First-principles data

With PBEsol, we obtain for KAuS2 [P4/mbm, No. 127] a bulk modulus of 27 GPa.

Calculations on Pd2CuAl [I4/mmm, No. 139] with PBEsol yield a bulk modulus of 183 GPa.